{"formula": "S substituting for W at the (112)[1-10] symmetric tilt grain boundary in C11b WSi2", "case": "one solute atom per 0.82 nm²", "xc": "DFT-PBEsol", "remark": "not checked against measurements; the solute relaxes over 1 Å off that site", "segregation energy from a substitutional site in bulk WSi2 (negative if bound) (most stable site) [eV]": -1.97}